1. rhombohedral As1 Ga4 P2 Sb1 in R3m, No. 160, (11-20) surface, 10.2 Å thick film: r²SCAN mean nearest-neighbour distance 2.392 Å, z_max − z_min of the slab's atomic positions 9.209 Å, minimum nearest-neighbour distance 2.312 Å
2. beta-MnB, (001) surface, 8.2 Å thick film: GGA-PBE vacuum work function 4.78 eV
3. cubic Al2 Ce1 in Fd-3m, No. 227, Ce_Al[0] defect, 24-atom simulation cell: GGA-PBEsol average nearest-neighbor outward relaxation at the defect site 0.137 Å, greatest distance moved by any host atom 0.153 Å
4. O1 Ti1, film with its surfaces parallel to the (11-20) planes, ≈8 Å thick, Ti → Co substitution at the outermost Ti sites: GGA-PBEsol mean nearest-neighbour distance 2.048 Å, vertical height h between the lowest and highest atoms 6.804 Å, substituent–host nearest-neighbor distance in the film 1.992 Å
5. Sc3GaN4 in P4/mmm, neutral N vacancy (next to 4 Ga and 2 Sc), 32-atom cell: GGA-PBEsol computed energy of the lowest unoccupied state relative to the highest occupied state 0.000 eV
6. orthorhombic Cu1 Sn4 in Ccce, No. 68, (110) surface, 5.6 Å thick film: r²SCAN surface energy γ 0.35 J/m²
7. orthorhombic Mg1 O3 Zn2 in Imm2, No. 44, (010) surface, 9.8 Å thick film: GGA-PBE ionisation energy 6.09 eV
8. orthorhombic Cs1 Na2 O6 Rb3 in Pmm2, No. 25: WC (remark: doubtful: it includes the strain energy of another functional's geometry) ΔE_mix vs. Pmmn CsRbO2 and Pmmn RbNaO2 28.70 meV atom⁻¹
9. hexagonal Ca1 Pd5 in P6/mmm, No. 191, Cd_Ca defect, substitution level 1/6: r²SCAN+SOC (remark: doubtful: it includes the strain energy of another functional's geometry) substitution energy 2.28 eV
10. Ga4AlP5 in R3m: HSE03 computed lowest direct bandgap 2.511 eV
11. TiHfNbC3 in P3m1, N substituting for C (next to 3 Hf and 3 Nb), 16.7% N: GGA-PBE average DOS within approximately ±0.4 eV of the Fermi level 0.273 states/eV per atom
12. orthorhombic Co1 Cu1 Pt2 in Pmmm, No. 47: GGA-PBEsol compression modulus 238 GPa
13. Hf2ZrTiSi4 in Pm, neutral Hf vacancy (site 1 of 2), 32-atom cell, from the pure elements: GGA-PBEsol E_form 3.86 eV
14. monoclinic Mo5 W1 in C2/m, No. 12, (100) surface, 11.5 Å thick film: rev-vdW-DF2 (remark: doubtful: it includes the strain energy of another functional's geometry) surface energy γ 3.37 J/m²
15. TiSiO4 in I41md: GGA-PBE effective mass of electrons 1.98 m0
16. tetragonal F2 Nb1 S1 in P4/mmm, No. 123, Sc_Nb defect, substitution level 1/8: GGA-PBEsol lattice parameter a 4.051 Å, unit-cell parameter c 4.702 Å, average distance from the dopant site to its 4 nearest neighbors 2.046 Å, relative change in volume per atom 0.419 %
17. wurtzite Si0.5Ge0.5 in P6_3mc, No. 186, (10-10) surface, H-terminated 13.5 Å slab: GGA-PBEsol E_vac − E_CBM 3.69 eV
18. Al1 N1, (11-20) surface, 9.4 Å thick film: revPBE (remark: doubtful: it includes the strain energy of another functional's geometry) surface energy γ 2.13 J/m²
19. CoNiSi4 in P4/mmm, (101) surface, 9.3 Å film: MACE-MPA-0 (machine-learned potential) surface energy γ 1.33 J/m²
20. CuAu-ordered Al0.5In0.5As in P-4m2, No. 115, Ga_In defect, substitution level 1/8: GGA-PBEsol substitution energy -0.22 eV
21. orthorhombic As2 Ti1 W1 in Imm2, No. 44, V_As[0] defect (next to 2 Ti and 4 W), biaxially strained by +1% in the (010) plane (tetragonal {100}), cell of 36 atoms, relative to the elemental phases: vdW-DF2 (remark: doubtful: it includes the strain energy of another functional's geometry) E_form 2.18 eV
22. tetragonal Cd1 Mg2 O4 Zn1 in P4mm, No. 99, (110) surface, 11.1 Å thick film: GGA-PBE surface energy γ 0.49 J/m²
23. MnW3Co2Ni2 in Fmm2: r²SCAN (remark: doubtful: it includes the strain energy of another functional's geometry) ΔE_mix vs. Pmmm Mn2CoNi and Pmmm W2CoNi -17.27 meV atom⁻¹
24. monoclinic Al1 As3 Ga1 In2 P1 in Cm, No. 8: r²SCAN+D3(BJ) computed band gap 0.99 eV
25. NbWS2Se2 in P3m1, neutral S vacancy (next to 3 W), 24-atom cell: GFN1-xTB (tight binding) average DOS within approximately ±0.4 eV of the Fermi level 0.553 states/eV per atom
26. ε-Cu3Sn in Pmmn, No. 59, (100) surface, 8.5 Å thick film: GGA-PBEsol surface energy γ 1.08 J/m²
27. AgCuBr2 in R3m, (11-20) surface, 8.4 Å film: GGA-PBE surface energy γ 0.03 J/m²
28. CaAl2Si2-type BaCd2As2 in P-3m1, No. 164, (10-11) surface, 10.4 Å thick film: DFT-LDA ionisation energy 4.50 eV
29. monoclinic Pt1 S2 Se2 Sn1 in P2/m, No. 10, atomically thin sheet, 2 ML: HSE06@PBE computed band gap 1.82 eV
30. tetragonal Ge1 Si1 W1 in I4mm, No. 107: SevenNet-l3i5 (machine-learned potential) E_form -0.15 eV/atom
31. rhombohedral B6 Ba2 Mg1 O12 in R-3, No. 148, Na_Ba defect, substitution level 1/4: GGA-PBE substitution energy 5.22 eV
32. orthorhombic Ba1 Fe2 Se3 in Cmcm, No. 63, V_Se[0] defect (4-fold site), relative to the pure elements, supercell of 24 atoms: GGA-PBEsol (remark: doubtful: it includes the strain energy of another functional's geometry) E_form 2.64 eV